First-principles data

Formula & Space group & System & Theory & Remark & a_iso(¹¹⁹Sn) [MHz] & Anisotropic ¹¹⁹Sn hyperfine coupling constant b (A∥ = a + 2b) [MHz] \\
\hline
cassiterite (tin dioxide) & - & copper-on-tin substitution (Cu_Sn), charge 0, spin 3/2, about C2v symmetry, nucleus: Sn with 6 O at 2.05 to 2.08 Å, 3.58 Å from the atom with the most spin, mean of 2 alike & r²SCAN on HSE06 geometries & the ground state is unsure; the isotropic part lacks core polarization & 10.6 & -1.66 \\
monoclinic hafnium oxide & - & tin–lithium defect pair (Sn_Hf–Li_i), charge 0, spin 1/2, about C1 symmetry, nucleus: Sn with 6 O at 2.05 to 2.45 Å and 1 Li at 2.40 Å, part of the defect and with the most spin & DFT-HSE06 & this charge is never the stable one; the isotropic part lacks core polarization & -24330 & -110 \\
diamond cubic silicon & Fd-3m & sulfur–tin defect pair (S_Si–Sn_Si), charge +1, spin 1/2, about C3v symmetry, nucleus: Sn with 3 Si at 2.53 Å and 1 S at 2.65 Å, part of the defect, 4.03 Å from the atom with the most spin & r²SCAN on HSE06 geometries & probably depends on the cell's size; the isotropic part lacks core polarization & 33.1 & -48.4 \\
α-quartz silica & - & tin–tin defect pair (Sn_Si–Sn_Si), charge -1, spin 1/2, about C1 symmetry, nucleus: Sn with 4 O at 1.93 to 1.97 Å, part of the defect, 1.97 Å from the atom with the most spin & r²SCAN on HSE06 geometries & a lower, rearranged state exists; the isotropic part lacks core polarization & -2401 & -61.3 \\